First-principles data

(010)-oriented monoclinic Al6As4SbP surface (space group Cm), t_film = 6.1 Å by DFT (LDA) (remark: doubtful: the gap is so narrow that the bands may be crossed or inverted) => calculated band gap 0.06 eV
(110)-oriented monoclinic Ga2NAs surface (space group C2/m), t_film = 10.2 Å by DFT-PBEsol => calculated band gap 0.00 eV
(100)-oriented matlockite-type YOCl surface, t_film = 9.8 Å by PBE0@PBE => calculated band gap 6.47 eV
Ga2SeS, free-standing 2D crystal by DFT-HSE06 => calculated band gap 2.97 eV